cubic HfSTe (F-43m, #216); SevenNet-0 (machine-learned potential); Hill shear modulus 12.25 GPa; E_Hill 32.26 GPa; elastic stiffness c11 42.75 GPa; elastic stiffness c12 22.49 GPa; elastic stiffness c44 13.92 GPa; Hill-averaged Poisson ratio 0.316
rhombohedral ZnAlPSe (R3m, #160); r²SCAN; lattice parameter along the a axis 3.924 Å; lattice parameter c 19.34 Å; calculated density 3.909 g/cm³; average nearest-neighbor distance ⟨dNN⟩ 2.371 Å
Ba3LaAu4 (P4/mmm); PBEsol; density of states within about 0.2 eV of the Fermi energy 0.825 states/eV per atom
K5AuP2 (R-3m); MACE-MPA-0 (machine-learned potential) (remark: without LO-TO splitting); highest optical phonon frequency at Γ 282 cm^-1
tetragonal Fe6PtPdNi2 (P4mm, #99), (001) biaxial strain, ε∥ = -4.5%, ε⊥ = 0; HISS (remark: doubtful: the run may have ended in a false, metastable or unconverged electronic or spin state); density of states within about 0.2 eV of the Fermi energy 0.280 states/eV per atom; spin polarisation in the vicinity of the Fermi level -36.54 %
SrCaPd2CuGe3 (P1), +2% uniaxial strain along [001], other dimensions held; r²SCAN; density of states within about 0.4 eV of the Fermi energy 0.529 states/eV per atom; strain energy 2.987 meV per atom; tension-positive uniaxial stress 2.355 GPa
tetragonal Hf4ZrN4 (I4/m, #87), (001) biaxial strain, ε∥ = -1.5%, ε⊥ = 0; r2SCAN+SOC (remark: doubtful: the average over energy may be far from the value at the Fermi level itself, and can even change the other way); density of states within about 0.2 eV of the Fermi energy 0.425 states/eV per atom
tetragonal Ni5AuIn2 (I4/mmm, #139); WC (remark: doubtful); spin polarisation in the vicinity of the Fermi level -18.55 %
tetragonal MnFe4Al3 (P4/mmm, #123), uniaxial strain ε = +1% along [001]; PBEsol; average Poisson strain -0.328 %
tetragonal Fe5Co2Sn (I4/mmm, #139); MACE-MPA-0 (machine-learned potential) (remark: doubtful: it relaxed to a cell whose proportions differ from the given one's by over 8%); bulk modulus K 147 GPa
Ba4Cu2Au (P1), Cm order; PBEsol; density of states within about 0.4 eV of the Fermi energy 0.826 states/eV per atom; configurational energy (C2/m ordering taken as zero) -13.26 meV per atom
triclinic C10H6Te2 (P-1, #2), (001) biaxial strain, ε∥ = -3.6%, ε⊥ = 0; rVV10; calculated smallest direct gap 1.809 eV
Cs2LiMnI6 (P-3m1); PBEsol; density of states within about 0.2 eV of the Fermi energy 0.255 states/eV per atom; spin polarisation in the vicinity of the Fermi level 99.99 %; maximum spin magnetic moment on a single atom 3.831 Bohr magnetons
Li3Zn (Fm-3m); LDA; density of states within about 0.2 eV of the Fermi energy 0.440 states/eV per atom; ⟨vF⟩ 7.484 10⁵ m/s
hexagonal SnSiNi6Ge4 (P6/mmm, #191); r²SCAN (remark: doubtful: it includes the strain energy of another functional's geometry); E_f -0.18 eV atom⁻¹
orthorhombic molybdenum diphosphide (Cmc2_1, #36); SG4; density of states within about 0.2 eV of the Fermi energy 0.166 states/eV per atom
rhombohedral Ba2SnI6 (R-3m, #166); r²SCAN; calculated smallest direct gap 2.308 eV
trigonal ordered AlP0.5As0.5 (P-3m1, #164); PBEsol; density of states within about 0.4 eV of the Fermi energy 0.199 states/eV per atom
Pb4SnSe2Te3 (R-3m); optPBE-vdW (remark: doubtful); reciprocal of the direction-averaged inverse hole effective mass 0.123 m_e
monoclinic Pd4Cu3Sn2 (C2/m, #12), -2% (100) biaxial strain; HSE06; density of states within about 0.2 eV of the Fermi energy 0.217 states/eV per atom; strain energy 10.04 meV per atom; average in-plane normal stress (+ tensile, − compressive) -5.124 GPa
rhombohedral Ta5C3As2 (R-3m, #166); r²SCAN; calculated density 13.43 g/cm³; average nearest-neighbor distance ⟨dNN⟩ 2.304 Å; lattice parameter along the a axis 3.264 Å; lattice parameter c 43.83 Å; ⟨d⟩ from the As site to its 6 NNs 2.653 Å
monoclinic W2Se (C2/m, #12); PBEsol; density of states within about 0.4 eV of the Fermi energy 0.595 states/eV per atom
orthorhombic C2N2Te3 (Pnma, #62), at p = 2 GPa; rVV10; electron band mass 0.58 m_e
Ta3Nb2Fe (Cmmm), spins ferromagnetic; HSE06; density of states within about 0.4 eV of the Fermi energy 0.927 states/eV per atom; spin polarisation in the vicinity of the Fermi level 2.68 %; maximum spin magnetic moment on a single atom 2.812 Bohr magnetons